Calculated properties

Q: What does PBE give for a neutral germanium vacancy defect (Vac_Ge) (site 2 of 2) in Ge3SiO8 (Immm, orthorhombic) (supercell size: 36 atoms, reference: pure elements)?
A: The formation energy is 10.77 eV.

Task: estimate the HSE06 result for a (100) slab of Hg2MgSeTe2 (I-4m2, tetragonal) (4.6 Å thick film).
Answer: CBM depth below vacuum 3.94 eV

Q: What does PBE give for a (11-20) slab of AgGaO2 (P3m1, trigonal) (9.6 Å thick film) (remark: doubtful: the cells may differ in a second way, such as a distortion that only some of them made, so their differences needn't come from the stated change)?
A: The CBM depth below vacuum is 5.75 eV.

Task: estimate the HSE06@PBE result for a neutral O vacancy (next to 1 Ga and 3 In) in InGaZnO4 (R3m) (28-atom cell) (remark: doubtful).
Answer: calculated largest gap near EF 1.631 eV
In experiments on undoped InGaZnO4 (R-3m), the band gap is 3.5 eV (single crystal).

Q: What does r2SCAN give for bismuth on the antimony site (Bi_Sb) in pyrite-type AuSb2 (x_Bi = 6.25%)?
A: The lattice parameter a is 6.745 Å, the avg. dopant–NN distance (4 neighbors) is 2.893 Å and the lattice volume change on a per-atom basis is 0.536 %.

Q: What does PBEsol give for a (010) slab of HfSiO4 (Cmmm, orthorhombic) (13.0 Å thick film)?
A: The CBM depth below vacuum is 5.79 eV.

Q: What does PBE give for Si8C7N (Fmm2, orthorhombic) (close dopant pair) (remark: doubtful: it includes the strain energy of another functional's geometry)?
A: The binding energy Eb of the defect pair (negative for attraction) is 0.430 eV.

Task: estimate the r2SCAN result for a (10-10) slab of VN (P6_3/mmc, hexagonal) (4.8 Å thick film) (remark: doubtful: it includes the strain energy of another functional's geometry).
Answer: specific surface energy 2.31 J/m^2

Task: estimate the PBE+D3 result for a (100) slab of wurtzite-derived MgGeN2 (8.3 Å thick film).
Answer: CBM depth below vacuum 3.45 eV

Q: What does r2SCAN give for a sheet of Hf3SnSe2S6?
A: The ionisation energy is 6.60 eV.

Task: estimate the PBEsol result for a neutral Ge-on-Si antisite (site 2 of 4) in HfGeSi2O8 (Pmm2) (24-atom cell, from the pure elements).
Answer: formation energy 3.30 eV

Task: estimate the PBE+D3 result for a neutral gallium vacancy defect (Vac_Ga) in BaLaGaO4 (I4mm, tetragonal) (35-atom supercell).
Answer: net spin magnetization integrated over the cell 3 μ_B and highest spin moment of any atom 0.298 μ_B

Task: estimate the optB86b-vdW result for a sheet of MoSeS (C2/m, monoclinic) (number of layers: 2) (remark: doubtful).
Answer: electron effective mass m* 0.74 m_0

Task: estimate the LDA result for CaMn2PAs (P3m1, trigonal).
Answer: total magnetic moment per atom 0.66 Bohr magnetons per atom

Q: What does vdW-DF-C09 give for a sheet of HfSnSe4 (C2/m, monoclinic) (number of layers: 2)?
A: The calculated Eg is 0.54 eV.

Q: What does PBEsol give for a neutral Te vacancy in PbSnSeTe (R3m) (28-atom cell) (remark: doubtful)?
A: The net spin magnetization integrated over the cell is 0.241 μ_B and the highest spin moment of any atom is 0.008 μ_B.

Q: What does rVV10 give for a neutral selenium antisite on the germanium site (Se_Ge) (site 3 of 4) in SnGe4SeTe4 (Cm, monoclinic) (supercell size: 30 atoms, reference: pure elements) (remark: doubtful)?
A: The formation energy is 1.17 eV.

Q: What does AM05 give for Ga substituting for Zn in LuNiZnIn (F-43m) (1 in 8)?
A: The density of electronic states g(E) within roughly 0.4 eV on either side of the Fermi level is 0.405 states/eV per atom.

Q: What does PBEsol give for a (10-10) film of GaN (≈8 Å thick, Ga → Sc substitution at the outermost Ga sites)?
A: The CBM depth below vacuum is 2.20 eV.

Q: What does PBEsol give for PtPdTe4 (C2/m, monoclinic)?
A: The atomic volume is 24.1 Å³/atom.

Q: What does r2SCAN give for a (010) slab of In3GaSb4 (Cm, monoclinic) (6.9 Å thick film) (remark: doubtful: it includes the strain energy of another functional's geometry)?
A: The specific surface energy is 0.48 J/m^2.

Q: What does LDA give for a sheet of SiH (P-3m1, trigonal) (1-layer-thick film)?
A: The calculated lowest direct bandgap is 2.399 eV.

Task: estimate the HSE06 result for a (110) slab of c-BP (4.8 Å thick film).
Answer: work function φ 6.37 eV

Task: estimate the r2SCAN result for double perovskite Ba2MgWO6 (Fm-3m).
Answer: calculated Eg 3.16 eV